DFT results

Sr2Pd2Ge3 in #63; r2SCAN; PDOS(EF) of strontium 4d orbitals per eV per atom of Sr: 0.34; PDOS(EF) of palladium 4d orbitals per eV per atom of Pd: 0.29; PDOS(EF) of germanium 4s orbitals per eV per atom of Ge: 0.029; PDOS(EF) of germanium 4p orbitals per eV per atom of Ge: 0.49
Cu4O(PO4)2 in P-1; r²SCAN+U; distance between the nearest phosphorus and oxygen atoms: 1.52 Å; distance between the nearest copper and oxygen atoms: 1.90 Å
Ta4Pt5Ge5 in #82; r2SCAN; cell volume per atom: 19 Å³/atom
PbWO3(SeO3) in #2; r2SCAN; 4p orbital population per Se atom (occupied states): 2.1; centre of gravity of the occupied Se 4p states with respect to the top of the valence band: -4.93 eV; 2p orbital population per O atom (occupied states): 4.8; centre of gravity of the occupied O 2p states with respect to the top of the valence band: -2.95 eV